Simulation summary

Formula, Symmetry, System, Functional, Result
Ti-Pd compound TiPd, -, "(100) film, ~11 Å thick, outermost Pd replaced by Ni", PBEsol, nearest-neighbor distance averaged over all atoms 2.558 Å; thickness excluding van der Waals radii 8.870 Å; substituent–host NN distance in the slab 2.406 Å
lithium gold phosphide (LiAuP₂), C2/m, "(010) slab, 11.3 Å thin film", r2SCAN, nearest-neighbor distance averaged over all atoms 2.299 Å; z_max − z_min of the slab's atomic positions 10.50 Å; shortest interatomic contact 2.134 Å
Ta-Nb-Mo compound Ta₂NbMo₃, P4/mmm, "(110) slab, 6.8 Å thin film", r2SCAN, nearest-neighbor distance averaged over all atoms 2.749 Å; z_max − z_min of the slab's atomic positions 4.508 Å; shortest interatomic contact 2.733 Å
MgLaZnIn2, I-4m2, "(100) surface, 6.7 Å film", r2SCAN, nearest-neighbor distance averaged over all atoms 2.853 Å; z_max − z_min of the slab's atomic positions 5.826 Å; shortest interatomic contact 2.620 Å
Ba-Au-Cu compound Ba₃Au₄Cu₂, C2/m, "(110) slab, 8.5 Å thin film", r2SCAN, nearest-neighbor distance averaged over all atoms 2.782 Å; z_max − z_min of the slab's atomic positions 7.228 Å; shortest interatomic contact 2.531 Å
strontium pyrophosphate, C2/m, "(110) slab, 17.0 Å thin film", HSE06, nearest-neighbor distance averaged over all atoms 1.694 Å; z_max − z_min of the slab's atomic positions 15.37 Å; shortest interatomic contact 1.510 Å
Ba-La-Au compound BaLaAu₄, -, "(11-20) film, ≈7-Å-thick layer with the outermost Au substituted by Pt, indices in the ordered crystal's lattice basis", PBEsol, nearest-neighbor distance averaged over all atoms 2.836 Å; thickness excluding van der Waals radii 4.654 Å; substituent–host NN distance in the slab 2.652 Å
Ti5In4, -, "(110) film, about 7 Å thick, with Pb for the outermost In", PBEsol, nearest-neighbor distance averaged over all atoms 2.858 Å; thickness excluding van der Waals radii 5.671 Å; substituent–host NN distance in the slab 2.971 Å